Computed values

According to GGA-PBEsol, a (110) slab of chalcopyrite CuBSe<sub>2</sub> (d<sub>slab</sub> = 9.3 Å) has an E<sub>vac</sub> − E<sub>VBM</sub> of 5.1 eV.